compound & space group & functional & remark & highest zone-center phonon [cm⁻¹] \\
\hline
Ga$_{6}$O (gallium oxide) & R-3m & MACE-MPA-0 (machine-learned potential) & without LO-TO splitting & 506 \\
AgCu$_{3}$Ga$_{3}$ intermetallic & I4mm & MACE-MPA-0 (machine-learned potential) & without LO-TO splitting & 199 \\
RbLi2BiCl6 & R-3 & SevenNet-l3i5 (machine-learned potential) & without LO-TO splitting & 280 \\
C$_{6}$H$_{4}$INO & P2$_{1}$ & rVV10 & without LO-TO splitting & 3143 \\